Computed values

At the r2SCAN level, KAuO in I4/mmm shows a formation energy relative to the convex hull of 0.0 meV per atom, an atomization energy per atom of 3.33 eV atom⁻¹, a mass per unit volume of 6.44 g/cm³ and a SOC-corrected formation energy of -0.953 eV atom⁻¹. At the r2SCAN level, InAl2N3 in Cmc21 shows an E_f of -1.1 eV atom⁻¹. According to r2SCAN, Pd2Sb in Cmc2_1 has an elastic modulus c11 of 138 GPa, an elastic modulus c12 of 118 GPa, an elastic modulus c13 of 119 GPa, an elastic modulus c22 of 216 GPa, an elastic modulus c23 of 117 GPa and an elastic modulus c33 of 225 GPa. According to r²SCAN+U, Gd3MoO7 in Pnma has a G of 69.6 GPa, a modulus of elasticity of 179 GPa, a negative ratio of transverse to axial strain of 0.29, a mass per unit volume of 7.59 g/cm³, a K of 133 GPa and a universal anisotropy factor AU of 0.40. According to r2SCAN, Al2Au7Zn2 in Imm2 has an E_f of -0.2 eV atom⁻¹. At the r2SCAN level, Hf2FeP2 in P63/mmc shows an absolute value of the spin moment μS at the Fe site (SOC included) of 1.26 Bohr magnetons. At the r2SCAN level, AgCu2Mg2Sc2Zn in P-4m2 shows a Fermi-level density of states of 0.59 per eV per atom. At the r²SCAN+rVV10 level, As5SSr8 in I-4 shows a cell volume per atom of 29 Å^3/atom.